Simulation summary

When Ba$_{4}$Sb$_{3}$ [No. 220] is calculated with r2SCAN+rVV10, the theoretical electronic band gap is 0.00 eV. When Sr$_{2}$HgP$_{2}$ [No. 36] is calculated with DFT-HSE06, the theoretical electronic band gap is 1.07 eV.